First-principles data

DyMnGa in P-62m by r2SCAN meta-GGA -> maximum sphere-projected spin moment ms without 4f moments 4.00 μB
thulium manganese germanide TmMnGe in P6̄2m by r2SCAN meta-GGA -> maximum sphere-projected spin moment ms without 4f moments 3.75 μB
Pr3MoO7 in P212121 by r2SCAN+U -> maximum sphere-projected spin moment ms without 4f moments 0.49 μB, splitting between spin-up and spin-down bands averaged over the top 1 eV of filled states 0.002 eV, average spin splitting in the lowest 1 eV of unoccupied states 0.005 eV, altermagnetic stabilisation energy, min E_other − min EAM 0.3 meV per magnetic atom
CCo₂Nd₂Si in Immm by r2SCAN meta-GGA -> maximum sphere-projected spin moment ms without 4f moments 0.77 μB